Simulation summary

DFT (r2SCAN) predicts that Zr3AuZn8 (space group R3m) has a states at Fermi level with spin-orbit coupling of 0.51 per eV per atom. DFT (r2SCAN) predicts that Ca2CoAl4Ge2 (space group I4/mmm) has an interband ε2 (3 eV) of 14 and an interband ε2 (5 eV) of 11. DFT (r2SCAN) gives ZrMoSi (space group Pmmn) a reflectance (450 nm) of 54 %, a reflectance (550 nm) of 55 %, a reflectance (633 nm) of 53 % and a reflectance (650 nm) of 54 %. DFT (r2SCAN) gives YbFe5P3 (space group Pnma) a states at the Fermi level of 0.50 per eV per atom. r²SCAN+rVV10 gives K3Ag2Cl7 (space group I4/mmm) a plasma frequency of 2.54 eV, a rms Fermi velocity of 6.18 ×10⁵ m/s, a resistivity times mean free path of 47.7 ×10⁻¹⁶ Ω m², a lowest plasma frequency of 0.24 eV, a highest plasma frequency of 3.10 eV and a resistivity times mean free path along best axis of 31.9 ×10⁻¹⁶ Ω m². DFT (r2SCAN) gives Sr3ScHf2O9 (space group P-3m1) a field gradient Vzz (Sc) of 0.01 ×10²¹ V/m², a field gradient Vzz (Hf) of -0.42 ×10²¹ V/m², a field gradient's asymmetry (Hf) of 0.00, a quadrupole coupling size (Hf) of 34.1 MHz and a highest NQR line (Hf) of 7.31 MHz. r²SCAN+rVV10 gives Bi3AsTe3S3 (space group R3m) a nearest neighbours (Bi–S) of 2.76 Å, a nearest neighbours (As–S) of 2.83 Å, a nearest neighbours (As–Te) of 2.83 Å and a nearest neighbours (Bi–Te) of 2.99 Å. DFT (r2SCAN) predicts that Ca4IrZn (space group C2/c) has an elastic constant (C11) of 63.8 GPa, an elastic constant (C12) of 10.4 GPa, an elastic constant (C13) of 14.6 GPa, an elastic constant (C22) of 59.3 GPa, an elastic constant (C23) of 18.6 GPa and an elastic constant (C33) of 63.0 GPa. DFT (r2SCAN) gives NbFe4Rh (space group F-43m) a log moment slope with log volume of 0.97 and a hydrostatic bulk modulus of 184 GPa. DFT (r2SCAN) gives AgInSn (space group Cm) an electrons per atom (filled shells, Ag 4d) of 9.7, a band centre from the Fermi level (filled shells, Ag 4d) of -5.45 eV, an electrons per atom (filled shells, In 5s) of 1.4, a band centre from the Fermi level (filled shells, In 5s) of -5.04 eV, an electrons per atom (filled shells, In 5p) of 1.9 and a band centre from the Fermi level (filled shells, In 5p) of -3.63 eV. r²SCAN + SOC gives Cs4GeO4 (space group P-1) a valence spin splitting of 0.00 meV, a valence spin splitting coefficient α of 0.00 eV Å, a conduction spin splitting of 0.00 meV and a conduction spin splitting coefficient α of 0.00 eV Å. DFT (r2SCAN) predicts that SrCo2Al9 (space group P6/mmm) has a permittivity at 633 nm (ε1) of 6.6 and a permittivity at 633 nm (ε2) of 36. DFT (r2SCAN) predicts that Hf3CoSi3 (space group C2/m) has a mean Bader charge (Hf) of 1.43 e, a mean Bader charge (Co) of -0.81 e and a mean Bader charge (Si) of -1.16 e. DFT (r2SCAN) gives Ga5Al (space group P21/m) a formation energy of 0.09 eV per atom. DFT (r2SCAN) gives Nb6RhSb (space group Pm-3) a formation energy of -0.25 eV per atom. DFT (r2SCAN) predicts that Rb3BiPa2O9 (space group P-3m1) has an electrons per atom (filled shells, Rb 4p) of 5.9, a band centre from the valence band top (filled shells, Rb 4p) of -8.63 eV, an electrons per atom (filled shells, Bi 6s) of 1.1, a band centre from the valence band top (filled shells, Bi 6s) of -8.45 eV, an electrons per atom (filled shells, Bi 6p) of 1.1 and a band centre from the valence band top (filled shells, Bi 6p) of -3.74 eV.